Calculated properties

According to r2SCAN meta-GGA, a Pd-for-Au substitution (site 1 of 2) in AuCuSn₂ (P-1) (1 out of 6) has an electronic density of states near the Fermi level (within about 0.4 eV) of 0.323 states/eV per atom. According to SG4, Au₃Cu₇Ga₄ (P-1) has an electronic density of states near the Fermi level (within about 0.4 eV) of 0.299 states/eV per atom. According to optPBE-vdW, a Cd-for-Zn substitution in Sc₄Zn (I4/mmm) (1 out of 5) has an electronic density of states near the Fermi level (within about 0.4 eV) of 1.523 states/eV per atom. According to DFT (PBEsol), Co substituting for Ru (site 2 of 4) in Ru7Ni3 (P-6m2) (14.3% Co) has an electronic density of states near the Fermi level (within about 0.4 eV) of 1.234 states/eV per atom, a spin polarisation near the Fermi level of -11.30 %, a total spin magnetic moment of the cell of 1.771 μB and a max. atomic spin moment m_s of 0.994 μB. According to HSE06 hybrid DFT, a neutral In vacancy (next to 1 Ag, 12 Cu and 3 In) in AgCu8In3 (Cm) (36-atom cell) has an electronic density of states near the Fermi level (within about 0.4 eV) of 0.289 states/eV per atom. At the rVV10 level, a Ni-for-Pd substitution in Pt₆PdAl (P4/mmm) (1 out of 4) shows an electronic density of states near the Fermi level (within about 0.4 eV) of 1.000 states/eV per atom. At the DFT (PBEsol) level, Hf₂RuRh (Fm-3m) shows an electronic density of states near the Fermi level (within about 0.4 eV) of 0.729 states/eV per atom. At the r²SCAN+SOC level, a neutral Cu-on-Au antisite in AuCu4Si (C2/m) (24-atom cell) (remark: doubtful) shows an electronic density of states near the Fermi level (within about 0.4 eV) of 0.338 states/eV per atom. According to r2SCAN meta-GGA, a neutral Bi-on-Co antisite in bismuth cobaltite (Pnma) (simulation box of 40 atoms) has an electronic density of states near the Fermi level (within about 0.4 eV) of 0.201 states/eV per atom, a spin polarisation near the Fermi level of -42.06 %, a total spin magnetic moment of the cell of 7.999 μB and a max. atomic spin moment m_s of 2.634 μB. According to HSE06 hybrid DFT, Hf3Co2Si3 (Cmcm) has an electronic density of states near the Fermi level (within about 0.4 eV) of 0.454 states/eV per atom. According to GAM, a Hf-for-Sc substitution in SrScSb (I4/mmm) (1 out of 10) has an electronic density of states near the Fermi level (within about 0.4 eV) of 1.114 states/eV per atom. According to optB88-vdW, TiTa₅Ge₃ (R3) has an electronic density of states near the Fermi level (within about 0.4 eV) of 0.543 states/eV per atom. At the HSEsol level, a neutral La vacancy in La6TaO12 (R-3) (38-atom cell) shows an electronic density of states near the Fermi level (within about 0.4 eV) of 0.678 states/eV per atom. At the HSE06 hybrid DFT level, Ge substituting for Ga in ScIrGa (Pnma) (1 in 8) shows an electronic density of states near the Fermi level (within about 0.4 eV) of 0.392 states/eV per atom. According to r2SCAN meta-GGA, an O-for-N substitution (site 2 of 3) in Hf₄Zr₂CN₅ (C2/m) (1 out of 15) has an electronic density of states near the Fermi level (within about 0.4 eV) of 0.274 states/eV per atom. At the HSE06 hybrid DFT level, ScFe₅Ga₇ (Imm2) shows an electronic density of states near the Fermi level (within about 0.4 eV) of 0.285 states/eV per atom, a spin polarisation near the Fermi level of -22.38 % and a max. atomic spin moment m_s of 2.980 μB.